First-principles data

Within r2SCAN+rVV10, Ge1 Sb3 Te6 (P21/m) is found to have a Ge 4s orbital occupancy per atom of 1.8, a centre of gravity of the occupied Ge 4s states with respect to the Fermi energy of -7.14 eV, a Ge 4p orbital occupancy per atom of 2.2, a Sb 5s orbital occupancy per atom of 1.9, a centre of gravity of the occupied Sb 5s states with respect to the Fermi energy of -8.88 eV and a Sb 5p orbital occupancy per atom of 2.8.
Within r2SCAN+rVV10, Na3 Np1 Te8 Y3 (R-3m) is found to have a valence-band hole effective mass within the ab plane of 0.55 m_e and a c-axis hole effective mass of 3.3 m_e.
Within r2SCAN meta-GGA, Ge1 Na2 S3 (P21/c) is found to have a m_e* (DOS) of 0.60 m_e, an effective density of states in the conduction band at 300 K of 1.2e+19 cm^-3, an energy separation to the next conduction band of 0.25 eV, a hole effective mass m_h* of 1.0 m_e, a hole density-of-states effective mass of 1.3 m_e and a N_V (300 K) of 3.8e+19 cm^-3.
Within r2SCAN shifted to the HSE06 gap, Ba3 K1 O6 Rh1 (R-3c) is found to have an ordinary refractive index at 589 nm of 2.22 and a n (E ∥ c, λ = 589 nm) of 2.20.
Within r2SCAN meta-GGA, La3 O7 Tc1 (Cmcm) is found to have a total magnetic moment per atom of 0.00 μ_B/atom.
Within r2SCAN meta-GGA, La13Zn2 (P-1) is found to have an electronic DOS at the Fermi energy of 1.17 per eV per atom.
Within r2SCAN meta-GGA, Cs4 Nb3 O17 Si4 (C2/m) is found to have an O 2p orbital occupancy per atom of 5.1 and a centroid of the occupied O 2p PDOS (E_VBM = 0) of -5.90 eV.
Cd1 La2 O6 Pd1 (P21/c) was studied in r2SCAN meta-GGA, where its energy separation between the two highest valence bands equals 0.00 eV.
Mn1 Ru2 (Cmcm) was studied in r2SCAN meta-GGA, where its Mn 3d projected DOS at the Fermi level (states/eV per Mn atom) equals 0.59 and its Ru 4d projected DOS at the Fermi level (states/eV per Ru atom) equals 0.78.
Within r2SCAN meta-GGA, Ge2 Hf1 Rh3 (P63/mmc) is found to have an interband ε_2 at 0.5 eV of 37, an interband ε_2 at 0.75 eV of 25, an interband ε_2 at 1 eV of 27, an interband ε_2 at 1.25 eV of 23, an interband ε_2 at 1.5 eV of 20 and an interband ε_2 at 2 eV of 16.
cobalt digermanide (C2/m) was studied in r2SCAN meta-GGA, where its mean interband ε″ (800–2500 nm) equals 23.
O6 Pd3 Sc1 (Cmmm) was studied in r2SCAN meta-GGA, where its bare conduction-electron plasma energy E_p equals 1.86 eV, its minimum Drude plasma frequency over polarization directions equals 0.97 eV, its lowest plasmon energy equals 8.43 eV, its α_s (opaque sample) equals 65 %, its luminous transmittance of a 10 nm thick film equals 35 % and its hyperbolic bandwidth equals 0.11 eV.